When a Pca2_1 ZrO₂ (111) slab in vacuum (6 cation layers) (polar axis c, with 1 × (OH⁻ added on the positive face and H⁺ added on the negative face), doped with 1 Si for Zr per 46 Å² cell, dopants in the outermost cation layer at the polarization's negative face) is calculated with r²SCAN on r²SCAN+rVV10 geometries (remark: not checked against measurements; includes a lasting rearrangement of the host), the Si solution energy E_sol (α-cristobalite as source, monoclinic ZrO₂ as by-product) is 0.787 eV per Si.